First-principles data

Au<sub>4</sub>Cu<sub>4</sub>In [I4/m, #87] | PET-OMat-S (machine-learned potential) (remark: doubtful: it relaxed to a cell whose proportions differ from the given one's by over 8%) | polycrystalline shear modulus in the Voigt-Reuss-Hill approximation 17.80 GPa | polycrystalline Young's modulus (Hill) 50.76 GPa | second-order elastic constant C<sub>11</sub> 163.1 GPa | second-order elastic constant C<sub>12</sub> 85.06 GPa | second-order elastic constant C<sub>13</sub> 108.5 GPa | second-order elastic constant C<sub>33</sub> 114.8 GPa